| Compound | System | Functional | Remark | Infrared intensity (per cell, field normal to the surface) [km/mol] |
|---|---|---|---|---|
| α-cristobalite SiO$_2$(101) surface with 4.9 single silanol groups per nm² | band of the O-H stretch of weakly hydrogen-bonded OH bonded to Si (the lower in wavenumber of 2 such; one mode per cell) at the reacting site before the step O-H* + BCl3 → O-BCl2* + HCl, 1.6 nm² supercell | rev-vdW-DF2 | not checked against measurements | 17 |